- orthorhombic ordered PbGe0.5Si2.5 (Cmm2), +1.6% uniaxial strain along [001]: DFT (LDA) volume 24.6 A^3/atom